Calculated properties

| compound | space group | functional | result |
|---|---|---|---|
| orthorhombic BaMg₂MnTe₄ (barium magnesium manganese telluride) | #63 | r2SCAN+rVV10 | electrons per atom (filled shells, Ba 5p) 6.0; band centre from the valence band top (filled shells, Ba 5p) -13.27 eV; electrons per atom (filled shells, Mn 3d) 5.5; band centre from the valence band top (filled shells, Mn 3d) -3.05 eV; electrons per atom (filled shells, Te 5s) 1.9; band centre from the valence band top (filled shells, Te 5s) -10.52 eV |
| triclinic Fe5 Li5 O24 Si7 | #1 | HSE06 hybrid DFT | sizes of the largest moments within atomic spheres (Fe) 3.82 μB; sizes of the largest moments within atomic spheres (O) 0.14 μB |
| ZnIn2Te2Se2 | C2 | r2SCAN+SOC | valence spin splitting 0.00 meV; valence spin splitting coefficient α 0.27 eV Å; conduction spin splitting 0.00 meV; conduction spin splitting coefficient α 0.24 eV Å |
| monoclinic AgCrO₄ (silver chromium oxide) | #14 | r2SCAN+rVV10 | largest spin moment within a sphere 0.35 μB |
| monoclinic ScTe₂ (scandium telluride) | #12 | r2SCAN+rVV10 | interband ε2 (3 eV) 19; interband ε2 (5 eV) 7.8 |
| tetragonal Ti-Ir-Cu compound TiIr₂Cu | #123 | r2SCAN meta-GGA | volume 14 Å³ per atom |
| trigonal Ca₃Cu₂Zn₂Sb₄ (calcium copper zinc antimonide) | #164 | HSE06 hybrid DFT | calculated band gap 0.2 eV |
| triclinic In2 S1 Se3 Zn1 | #1 | r2SCAN+rVV10 | hole mass (at 19° from [1−10]) 0.45 m_e; hole mass (at 19° from c) 0.70 m_e; hole mass (at 21° from [11−1]) 1.9 m_e |
| triclinic Fe2 O8 P2 Ra1 | #2 | r2SCAN+U | field gradient Vzz (Ra) 25.8 ×10²¹ V/m²; field gradient's asymmetry (Ra) 0.05; field gradient Vzz (Fe) 19.3 ×10²¹ V/m²; field gradient's asymmetry (Fe) 0.04; field gradient Vzz (P) -2.52 ×10²¹ V/m²; field gradient's asymmetry (P) 0.27 |
| trigonal Ti-Pd-Zn compound Ti₄Pd₃Zn₂ | #164 | r2SCAN meta-GGA | mean Bader charge (Ti) 1.29 e; mean Bader charge (Pd) -1.41 e; mean Bader charge (Zn) -0.47 e |
| NiAuGa | C2/m | r2SCAN meta-GGA | energy of formation -0.2 eV per atom |
| hexagonal La-Pt-Cu compound LaPt₄Cu | #187 | r2SCAN meta-GGA | resistivity times mean free path along worst axis 20.0 ×10⁻¹⁶ Ω m² |
| monoclinic Ca-Mg-Rh compound Ca₃Mg₇Rh₄ | #12 | r2SCAN meta-GGA | unscreened plasma energy of free electrons 3.43 eV; least unscreened plasma energy over polarisations 3.36 eV; lowest plasmon 9.91 eV; plasmonic quality −ε1/ε2 at 633 nm 0.59; sunlight absorbed by an opaque piece 34 %; daylight through a 10 nm film 30 % |
| Bi2CoTiO6 | R3 | r2SCAN+U | electron density of states mass 1.5 m_e; effective density of conduction states at 300 K 4.5e+19 per cm³; distance to the next conduction band of its spin 0.07 eV; hole mass 4.2 m_e; hole density of states mass 8.1 m_e; effective density of valence states at 300 K 5.8e+20 per cm³ |
| AgCu2AsS4 | I-42m | r2SCAN+SOC | r2SCAN gap with the coupling 0.40 eV |
| osarsite (OsAsS) | #14 | r2SCAN meta-GGA | volume 16 Å³ per atom |
| orthorhombic Mg-Pt-Zn compound Mg₅Pt₆Zn | #71 | r2SCAN meta-GGA | states at the Fermi level 0.28 per eV per atom |
| orthorhombic Sr-Pt-Zn compound SrPtZn₂ | #63 | r2SCAN meta-GGA | bulk modulus 51 GPa |
| rhombohedral NaPb₂IrO₆ (sodium lead iridium oxide) | #146 | r2SCAN meta-GGA | states at Fermi level with spin-orbit coupling 0.37 per eV per atom |
| monoclinic Mg6 S1 Se5 | #12 | r2SCAN meta-GGA | electrons per atom (filled shells, Se 4p) 5.4; band centre from the valence band top (filled shells, Se 4p) -2.07 eV; electrons per atom (filled shells, S 3p) 5.5; band centre from the valence band top (filled shells, S 3p) -2.47 eV |
| Na3LiZnFeO6 | C2 | r2SCAN+U | net moment 0.0 μB per atom |
| monoclinic Na₂BiScO₄ (sodium bismuth scandium oxide) | #10 | HSE06 hybrid DFT | calculated band gap 3.2 eV |
| Ba2InRhO6 | Fm-3m | r2SCAN meta-GGA | states at the Fermi level per eV per atom of its element (Ba 5d) 0.076; states at the Fermi level per eV per atom of its element (In 5s) 0.002; states at the Fermi level per eV per atom of its element (In 5p) 0.029; states at the Fermi level per eV per atom of its element (Rh 4d) 1.96; states at the Fermi level per eV per atom of its element (O 2p) 0.31 |
| TlBrO4 | Pnma | r2SCAN shifted to the HSE06 gap | onset of direct absorption at 1 per μm 4.94 eV; calculated onset above band gap 0.14 eV; onset of direct absorption at 10 per μm 5.23 eV; direct absorption at 589 nm 0.00 per μm; efficiency of an ideal solar cell 0.5 μm thick by direct absorption 0.0 % |
| Y2IrAl8 | P4/mmm | r2SCAN meta-GGA | states at the Fermi level 0.26 per eV per atom |
| tetragonal La-Mg-Sn compound LaMg₄Sn₂ | #136 | r2SCAN meta-GGA | wavelength (dip in reflectance) 520 nm; reflectance (dip in reflectance) 54 % |
| orthorhombic AgCuHgI₄ (silver copper mercury iodide) | #16 | r2SCAN+rVV10 | nearest neighbours (Cu–I) 2.60 Å; nearest neighbours (Ag–I) 2.81 Å; nearest neighbours (Hg–I) 2.83 Å |
| cryolite-type K₃YF₆ | #14 | r2SCAN shifted to the HSE06 gap | onset of direct absorption at 1 per μm 8.90 eV; calculated onset above band gap 0.16 eV; onset of direct absorption at 10 per μm 9.60 eV; direct absorption at 589 nm 0.00 per μm; efficiency of an ideal solar cell 0.5 μm thick by direct absorption 0.0 % |
| hexagonal TiCo₆Ge₆ (titanium cobalt germanide) | #191 | r2SCAN meta-GGA | electrons per atom (filled shells, Ti 3d) 3.0; band centre from the Fermi level (filled shells, Ti 3d) -2.22 eV; electrons per atom (filled shells, Co 3d) 8.0; band centre from the Fermi level (filled shells, Co 3d) -1.92 eV; electrons per atom (filled shells, Ge 4s) 1.4; band centre from the Fermi level (filled shells, Ge 4s) -9.42 eV |
| monoclinic CoSnSe₃ (cobalt tin selenide) | #11 | r2SCAN+rVV10 | colour CIELAB (L*) 75; colour CIELAB (a*) -1; colour CIELAB (b*) 6; colour CIELAB (C*) 6 |
| tetragonal F5 H4 K1 | #88 | r2SCAN+SOC | valence spin splitting 0.00 meV; valence spin splitting coefficient α 0.00 eV Å; conduction spin splitting 0.00 meV; conduction spin splitting coefficient α 0.00 eV Å |
| monoclinic Au1 K1 N12 | #15 | r2SCAN meta-GGA | distance to the next valence band 0.00 eV |